First-principles data

Compound	Symmetry	Case	Theory	Calculated band gap [eV]
K3Na2AuO2Te	P-4m2	+1% biaxial strain in the (001) plane	LDA	1.44